Ta5MoN6 (space group P-6m2) was studied in PBE, where its density of states within about 0.4 eV of the Fermi energy equals 0.179 states/eV per atom.

TiAl3-type TaPd3 was studied in LDA, where its density of states within about 0.4 eV of the Fermi energy equals 0.413 states/eV per atom.

orthorhombic CdSn5Se6 (space group Cmm2) was studied in r²SCAN, where its density of states within about 0.4 eV of the Fermi energy equals 0.119 states/eV per atom.

cubic Cd2Bi2O7 (space group Fd-3m) was studied in PBE+D3, where its density of states within about 0.4 eV of the Fermi energy equals 0.115 states/eV per atom.

tetragonal TlS (space group I4/mcm) was studied in PBE (remark: doubtful), where its density of states within about 0.4 eV of the Fermi energy equals 0.255 states/eV per atom.

Zr2Pt2SSe7 (space group P3m1) was studied in PBE+D3(BJ), where its density of states within about 0.4 eV of the Fermi energy equals 0.191 states/eV per atom.

Within r²SCAN, PbSiGe2 (space group Ima2) (C2 order) is found to have a density of states within about 0.4 eV of the Fermi energy of 0.111 states/eV per atom.

Within LDA, orthorhombic WRe3O12 (space group Pmm2) (+0.8% [100] uniaxial strain) (remark: doubtful) is found to have a density of states within about 0.4 eV of the Fermi energy of 0.355 states/eV per atom.

As measured, unstrained Fe3O4 (Fd-3m) has an ordered moment of 4 μB (powder, for Fe, 298 K, A (tetrahedral) site, room temperature uncertain). magnetite (Fe3O4) (space group Fd-3m) (under biaxial strain of +1.6% in the (001) plane, other dimensions fixed) was studied in PBE, where its density of states within about 0.4 eV of the Fermi energy equals 0.496 states/eV per atom and its largest atomic spin magnetic moment equals 3.549 μB.

orthorhombic NbMo3S8 (space group Imm2) (-2.4% [100] uniaxial strain) was studied in LDA (remark: doubtful), where its density of states within about 0.4 eV of the Fermi energy equals 0.245 states/eV per atom.

orthorhombic MnCoPt2 (space group Pmmm) was studied in r²SCAN, where its density of states within about 0.4 eV of the Fermi energy equals 0.746 states/eV per atom and its largest atomic spin magnetic moment equals 3.947 μB.

triclinic HfNbN2 (space group P-1) was studied in AM05, where its density of states within about 0.4 eV of the Fermi energy equals 0.253 states/eV per atom.

Within LDA, trigonal Ge5S4Se6 (space group P-3m1) (biaxial ε_∥ = +3.6%, (0001) plane) is found to have a density of states within about 0.4 eV of the Fermi energy of 0.299 states/eV per atom, an energy relative to the unstrained structure of 19.07 meV atom⁻¹ and an average in-plane stress (tensile positive) of 3.685 GPa.

trigonal Ga2SbI (space group P3m1) was studied in rVV10 (remark: doubtful), where its density of states within about 0.4 eV of the Fermi energy equals 0.281 states/eV per atom.

Within PBE+D3(BJ), Ca4Mg7Zn (space group Amm2) (+1% biaxial strain in the (001) plane) is found to have a density of states within about 0.4 eV of the Fermi energy of 0.667 states/eV per atom.

tetragonal CuBi2O6 (space group P42/mnm) was studied in PBE (remark: doubtful), where its density of states within about 0.4 eV of the Fermi energy equals 0.478 states/eV per atom.